First-principles data

At the r²SCAN+rVV10 with HSE06 band edges level, the Ca₂SiO₄(010)/Ca₂GeO₄(010) heterojunction, fit 2 shows a valence offset (film less substrate) of 0.103 eV and a conduction offset (film less substrate) of 0.580 eV.
According to r²SCAN+rVV10 with HSE06 band edges, the Ru(11-20)/single-layer SnS₂ contact (remark: the sheet didn't stay whole; this method failed a lab check: a barrier's change between two contacts, against spectra) has an electron barrier of 0.617 eV and a hole barrier of 1.85 eV.
According to a dielectric-dependent hybrid + SOC, the β-Ga₂O₃–β-Al₁.₅In₀.₅O₃ heterointerface grown on β-Ga₂O₃(001) has an electron barrier from the first layer into the second of 0.813 eV, a calculated first layer's gap of 5.04 eV and a calculated second layer's gap of 6.11 eV.
At the r²SCAN+rVV10 level, TiIr₃(100)/Mo₂B(001) shows a work of separation of 6.72 J/m², a shortest distance across of 2.59 Å and a contact potential of 0.189 eV.
At the r²SCAN+rVV10 with HSE06 band edges level, the AgScSe₂(10-10)/Bi₂Te₃(0001) heterojunction shows a valence offset (film less substrate) of 0.0958 eV and a conduction offset (film less substrate) of 1.18 eV.
According to r²SCAN+rVV10, R-3m NiBr2(0001) on P212121 ZnO2H2(010) has a work of separation of 0.264 J/m², a shortest distance across of 2.83 Å and an interface dipole of -0.419 eV.
At the r²SCAN+rVV10 with HSE06 band edges level, C2/m TaSb2(20-1) on P4/nmm PbClF(001) (remark: this method failed a lab check: a barrier's change between two metals on one substrate) shows an electron barrier of 1.02 eV and a hole barrier of 3.27 eV.
At the r²SCAN+rVV10 with HSE06 band edges level, I4/mmm Ba2ZrS4(001) on P-4m2 AlInAs2(100) [zincblende (110)], fit 3 shows a valence offset (film less substrate) of -1.54 eV and a conduction offset (film less substrate) of -1.58 eV.
According to r²SCAN+rVV10 with HSE06 band edges, the GdInO₃(11-20)/GaAs(110) heterojunction (remark: 4f levels left out) has a valence offset (film less substrate) of -2.54 eV and a conduction offset (film less substrate) of -0.303 eV.
At the r²SCAN+rVV10 with HSE06 band edges level, Pn-3m SiC2N4(110) on Fd-3m Ge(110) shows a valence offset (film less substrate) of -2.77 eV and a conduction offset (film less substrate) of 2.13 eV.
According to r²SCAN+rVV10 with HSE06 band edges, the MgF₂(110)/CuInSe₂(101) heterojunction has a valence offset (film less substrate) of -6.16 eV and a conduction offset (film less substrate) of 2.73 eV.
According to r²SCAN+rVV10, Mo₂N(101)/CaF₂(111) (remark: this method failed a lab check: work of separation) has a work of separation of 0.782 J/m².
According to r²SCAN+rVV10, Nb(100)/ScAl₃C₃(10-10) (remark: this method failed a lab check: work of separation) has a work of separation of 2.64 J/m².
According to r²SCAN+rVV10, CaO₂H₂(0001)/SrMg₂Bi₂(0001) has a work of separation of 0.573 J/m², a shortest distance across of 2.11 Å and an interface dipole of -2.59 eV.
According to r2SCAN meta-GGA, Zr2N (P42/mnm) has a bulk modulus of 184 GPa.
At the r²SCAN+rVV10 level, ZnAl₂O₄(110)/GaAs(110) shows a work of separation of 1.19 J/m², a shortest distance across of 1.93 Å and an interface dipole of -0.0839 eV.